Simulation summary

Compound & Space group & Case & Functional & Remark & Result \\
\hline
CuMoO4-III & P-1 & -1% biaxial strain in the (001) plane & r2SCAN & - & maximum local spin moment 0.665 Bohr magnetons; total energy per atom referenced to zero strain 1.615 meV per atom; mean in-plane stress σ∥ (positive = tensile) -2.064 GPa \\
CrPtF₆ & P1̄ & AFM, alternating (001) planes & HSE06 & - & maximum local spin moment 2.551 Bohr magnetons \\
Nb₃Co₈Pt & P3m1 & pressurized to 12 GPa & BEEF-vdW & - & maximum local spin moment 0.674 Bohr magnetons \\
MnCrF5 & C2/c & - & vdW-DF-C09 & - & maximum local spin moment 4.611 Bohr magnetons \\
AgCeCu₂ & P6₃/mmc & - & PBEsol & - & maximum local spin moment 0.455 Bohr magnetons \\
sodium ferrate(V) (Na₃FeO₄) & I4/mmm & - & r2SCAN & not the ground state & maximum local spin moment 3.042 Bohr magnetons \\
manganese hexafluorotitanate (MnTiF₆) & Fm3̄m & under biaxial strain of -1.5% in the (111) plane, other dimensions fixed & PBEsol & - & maximum local spin moment 4.497 Bohr magnetons; magnetocrystalline anisotropy energy (positive for an easy axis) 0.000 meV per atom; magnetocrystalline anisotropy energy per unit volume (positive values favor an easy axis) 0.002 MJ/m³; mean in-plane stress σ∥ (positive = tensile) -2.824 GPa \\
C4H10Br2CuN10 & P-1 & at 4 GPa & rVV10 & - & maximum local spin moment 0.515 Bohr magnetons \\